First-principles data

## zinc-blende InP (F-43m), B on In's site next to interstitial H, in its lowest form at each charge
HSE06 results
transition level above the valence band top at a hydrostatic volume change of -1.5% (+1/-1): 1.000 eV
transition level above the valence band top at a hydrostatic volume change of +1.5% (+1/-1): 1.062 eV
transition level above the valence band top at -2% biaxial strain in the (001) plane in the most favourable orientation (+1/-1): 0.922 eV
transition level above the valence band top at +2% biaxial strain in the (001) plane in the most favourable orientation (+1/-1): 0.946 eV
transition level above the valence band top at -1% strain under uniaxial stress along [110] in the most favourable orientation (+1/-1): 0.971 eV
transition level above the valence band top at +1% strain under uniaxial stress along [110] in the most favourable orientation (+1/-1): 1.010 eV

## cubic magnesium oxide (Fm-3m), O-site vacancy paired with N replacing O, charge +1
r2SCAN results
Bader charge of O (one atom 4.3 Å from the defect's centre): -1.67 e

## atomic N adsorbed on θ-TaN(0001), with a full layer of NH in the places of the next N, coverage 1.12 per nm²
vdW-DF2 results
remark: an idealized termination; a bond of the surface opens
shortest bond from adsorbate N to surface Ta: 2.13 Å

## InGaZnO4 (amorphous), Ga atom (with a share of the trapped electrons; neighbours O at 1.88, 1.89 and 1.91 Å; nearest metal In at 2.79 Å; 3.29 Å from the defect) at interstitial H (charge -1; as a hydroxyl; nearest metals Ga at 2.6 Å, Zn at 2.6 Å, Zn at 2.8 Å, In at 2.9 Å and In at 3.1 Å)
r2SCAN ΔSCF results
remark: not checked against measurements; a learned potential made the glass; metals trap two of the electrons, and in HSE06 such forms are almost never as stable as charge +1; without the cell's charged background, about 0.2 eV higher per unit of positive charge
core-level Ga 2p binding-energy shift (relative to its element's mean in the defect-free film): -0.50 eV

## gas-phase reaction Rh(MeCp)(cod) + H2 → RhH(cod) + MeCpH, cod: 1,5-cyclooctadiene
transition-state theory on ωB97M(2)//PBE0-D3(BJ) results
remark: not checked against measurements; the saddle lies below the separated products; far from the other functionals; oxidative addition wasn't searched
log10 of the rate per molecule in s⁻¹ under 100 Pa of the co-reactant (200 °C): -16.0
log10 of the rate per molecule in s⁻¹ under 100 Pa of the co-reactant (300 °C): -11.9
log10 of the rate per molecule in s⁻¹ under 100 Pa of the co-reactant (400 °C): -9.5

## t-phase HfO2 (P42/nmc) with 6.25% Al (cation-site basis) and 1.56% compensating O vacancies (O-site basis), clamped to the polar phase's (001) plane at -3% biaxial strain, in its own lowest orientation, one quasi-random Hf30Al2O63 cell
r2SCAN+rVV10 results
remark: this method missed its lab check; the tetragonal cell is distorted, and is tetragonal only on average
mean static permittivity (at fixed strain): 25.7
static permittivity normal to the film (at fixed strain, with its fourfold axis along the film's normal): 19.9
lowest principal static permittivity (at fixed strain): 19.2
middle principal static permittivity (at fixed strain): 28.2
highest principal static permittivity (at fixed strain): 29.7

## amorphous In-Ga-Zn-O (In:Ga:Zn = 1:3:6), H atom (neighbours In at 1.76 Å (which has 4 O), Zn at 1.91 Å (4 O); nearest O at 2.34 and 2.77 Å) at an O vacancy holding one H (charge 0; as H on metal; the missing O was bonded to 1 In and 2 Zn; nearest metals Zn at 1.8 Å, In at 2.2 Å, Zn at 2.5 Å, Zn at 2.8 Å and Zn at 3.0 Å)
r2SCAN results
remark: a learned potential made the glass; it may ionize in a larger cell; this form is never the stable one in HSE06
net s spin on the atom (in its PAW sphere): 0.003 electrons

## bare Cu(100) surface, reaction HfCl4 → HfCl3* + Cl* at a full inhibitor layer of (dimethylamino)trimethylsilane (bound by SiMe3(NMe2) → SiC5H14N* + ½ H2; 2.0 per nm²), less one molecule per cell,, 1.01 nm² cell, gas at 10 Pa
transition-state theory on rev-vdW-DF2//r2SCAN+rVV10 results
remark: not checked against measurements; with estimated vibrations
Arrhenius activation energy of the reaction from the adsorbed state (250 °C): 0.34 eV
log10 of the rate constant of the reaction from the adsorbed state in s⁻¹ (250 °C): 9.9
log10 of the reverse rate constant in s⁻¹ (250 °C): 12.1
log10 of the forward rate per site in s⁻¹, ignoring the reverse reaction (250 °C): 4.1

## the reaction Ru(acac)(CO)* → Ru(CO)* + acac* on Ru(10-11), acac: acetylacetonate
harmonic transition-state theory on RPBE//rev-vdW-DF2 results
remark: the barrier may be too low, as DFT didn't follow the whole path
log10 of the forward rate constant in s⁻¹ (200 °C): 5.1
log10 of the forward rate constant in s⁻¹ (300 °C): 6.5
log10 of the forward rate constant in s⁻¹ (400 °C): 7.5
log10 of the backward rate constant in s⁻¹ (300 °C, per site at unit coverages): 6.7

## bare W(110), ordered monolayer of the phosphonic acid C8H19O3P (R-PO(OH)2 → RPO3* + H2, R = octyl), 3.54 molecules per nm², 1 per cell
optB88-vdW on rev-vdW-DF2 geometries results
remark: not checked against measurements
reaction energy per molecule (from the uncoated surface and the gas, negative if favourable): -4.27 eV

## amorphous SiO2 with 4.1 OH/nm², reaction [C2H3O2]* + HfCp2Cl2 → Cl* + [C2H3O2]Hf(C5H5)2Cl (HfCp2Cl2 = dichlorobis(cyclopentadienyl)hafnium) at a full inhibitor layer of acetic acid (bound by AcOH + OH* → C2H3O2* + H2O; 3.4 per nm²), less one molecule per cell,, 1.45 nm² cell, gas at 10 Pa
transition-state theory on ωB97M-V//r2SCAN+rVV10 results
remark: not checked against measurements; one patch of a glass that a learned potential made; the slab has a lower form; with estimated vibrations
log10 of the net rate per site in s⁻¹, ignoring competing reactions (150 °C): -18.0
log10 of the net rate per site in s⁻¹, ignoring competing reactions (250 °C): -15.1
log10 of the net rate per site in s⁻¹, ignoring competing reactions (350 °C): -13.0

## cubic diamond (carbon), substitutional Cu dopant, charge +1, spin 1, about C3v symmetry, nucleus: C with 3 C at 1.50 Å and 1 Cu at 1.82 Å, 1.82 Å from the atom with the most spin
PBEsol on HSE06 geometries results
isotropic ¹³C hyperfine coupling a: -1.33 MHz
axial ¹³C hyperfine coupling b (A∥ = a + 2b): -0.22 MHz
net spin on the atom (in its Voronoi cell): 0.007 electrons